Computed values

Crystal	Symmetry	Theory	net magnetic moment μ [μB/atom]
ZnV13O18	P1	r2SCAN+U	0.0
LaNb7O12	P21/c	r2SCAN	0.0
Cu2CdGeTe3Se	Cm	r2SCAN	0.0
Hf3GeO8	I-42m	r2SCAN+rVV10	0.0
SrMnBiF	P4/nmm	r2SCAN	0.0
Ca4Ni4Ge3	Cmcm	r2SCAN	0.0
Nb2FeCo3	P63/mmc	r2SCAN	0.0
LiLuSe2	R-3m	r2SCAN	0.0
Zn2GaO2N	P63mc	HSE06	0.0
IrAg7	Fm-3m	r2SCAN	0.0
BaPbTeO6	P312	r2SCAN	0.0
HfTiCN	R3m	r2SCAN+rVV10	0.0
Ag2ZnSiO4	Pc	r2SCAN+rVV10	0.0
Sb2I2F11	C2	r2SCAN+rVV10	0.0
Cs2GeS3	Cmce	r2SCAN+rVV10	0.0
Bi8Te3	R-3m	r2SCAN	0.0
CaCrTeO6	P-31c	r2SCAN	0.0
MgCd2Se3	Imm2	r2SCAN	0.0
Pb3CrO6	Cmc21	r2SCAN+U	0.0
KTiPSe5	C2/m	r2SCAN	0.0
fcc Y	-	r2SCAN	0.0
La3Ge2Cl	C2/m	r2SCAN	0.0
HfZrC2	R-3m	r2SCAN	0.0
Ti3Pd2	I4/mmm	r2SCAN	0.0
BiScO4	P21212	HSE06	0.0
scheelite-type SrWO4	-	r2SCAN+U	0.0
Fe3Pt4Cu	P4/mmm	r2SCAN	1.4
SrIrP	P213	r2SCAN	0.0
langasite-type Sr3Ga3TaSi2O14	-	r2SCANh	0.0
Hf2InC MAX phase	P63/mmc	r2SCAN+rVV10	0.0
YCoAl2	Cmcm	PBEsol	0.0
wolframite-type NiMoO4	P2/c	r2SCAN+U	0.0